Simulation summary

With r2SCAN meta-GGA, we obtain for Ta2GaC MAX phase a density of states N(E) averaged over approximately E_F ± 0.2 eV of 0.367 states/eV per atom. Calculations on ZnTiO3 (space group Pm-3m) (at a pressure of 8 GPa) with DFT (PBE) (remark: doubtful) yield a density of states N(E) averaged over approximately E_F ± 0.2 eV of 0.084 states/eV per atom. Calculations on ThCr2Si2-type BaPd2As2 with DFT (PBE) yield a density of states N(E) averaged over approximately E_F ± 0.2 eV of 0.463 states/eV per atom. With DFT (PBEsol), we obtain for VWC (space group Pmn21) ([100] axis strained by +1.6%, remaining dimensions unchanged) a density of states N(E) averaged over approximately E_F ± 0.2 eV of 0.521 states/eV per atom, a strain energy of 4.828 meV per atom and a longitudinal stress in uniaxial tension (+) or compression (−) of 7.982 GPa.